We ran r2SCAN+rVV10 on a shorted capacitor of wurtzite Al0.67Sc0.33N (0001) on Pt(111) and under Hf-ended HfN(111) (8 cation planes thick, ordered alloy with zigzag chains of the rarer cation, fcc Pt and rock-salt HfN strained to fit the film, abrupt single-domain model, polarized toward the top interface, planes counted from the interface that the polarization points away from) (remark: not checked against measurements) and found that its average Bader charge of the cations in cation plane 7 is 2.22 e and its average Bader charge of the cations in cation plane 8 is 1.51 e. When a capacitor at V = 0 (film: wurtzite Al0.67Sc0.33N (0001), both electrodes: TiN (111) with Ti termination) (8 cation planes thick, ordered alloy with zigzag chains of the rarer cation, rock-salt TiN strained to fit the film, abrupt single-domain model, with Pt in place of the metal of the electrode's first plane at its top interface, polarized away from the top interface, planes counted from the interface that the polarization points away from) is calculated with r2SCAN+rVV10 (remark: not checked against measurements; the electrode is strained by up to 5.6%; an electrode reconstructed), the average Bader charge of the cations in cation plane 7 is 2.22 e and the average Bader charge of the cations in cation plane 8 is 1.76 e. We ran r2SCAN+rVV10 on ferroelectric orthorhombic (Pca2_1) HfO2(001) sandwiched between NiSi2(110) electrodes under short-circuit conditions (8 cation planes thick, fluorite-type NiSi2 strained to fit the film, abrupt single-domain model, polarization counted from cubic fluorite, polarized from bottom to top, with one O moved from the film's outermost layer into the electrode at the bottom interface, one per 79 Å², neutral cell, planes counted from the interface that the polarization points away from) (remark: not checked against measurements) and found that its average Bader charge of the cations in cation plane 7 is 2.64 e and its average Bader charge of the cations in cation plane 8 is 2.43 e. When the RuO2/o-Hf0.5Zr0.5O2/RuO2 stack in short circuit ((001)-oriented Pca2_1 film, O-terminated (100) electrodes) (8 cation planes thick, ordered alloy, rutile RuO2 strained to fit the film, abrupt single-domain model, polarization counted from cubic fluorite, with 1/2 O removed for each outermost cation at its top interface, polarized toward the top interface, polarity named as it started, planes counted from the interface that the polarization points away from) is calculated with r2SCAN+rVV10 (remark: not checked against measurements; the film didn't stay uniform, so its phase and any polarization are only the starting ones; the relaxation didn't fully converge; an electrode reconstructed), the average Bader charge of the cations in cation plane 7 is 2.67 e and the average Bader charge of the cations in cation plane 8 is 2.60 e.